DFT results

crystal, space group, case, method, remark, result
bixbyite In2O3, "Ia-3, no. 206", "silver incorporated on the indium sublattice, Wyckoff position 24d, coordinated by 6 O at an average distance of 2.19 Å", HSE06, -, "shortest Ag–O bond length, q = +2 1.98 Å; Ag off-site displacement, q = +2 0.09 Å; shortest Ag–O bond length, q = +1 2.00 Å; Ag off-site displacement, q = +1 0.06 Å; shortest Ag–O bond length, q = 0 1.98 Å; Ag off-site displacement, q = 0 0.16 Å"
alpha-Al2O3, -, interstitial silver atom, r²SCAN, the guest may have taken a host atom's site, "shortest Ag–O bond length, q = +4 1.97 Å; shortest Ag–O bond length, q = +3 2.01 Å; shortest Ag–O bond length, q = +2 2.02 Å; shortest Ag–O bond length, q = +1 2.04 Å"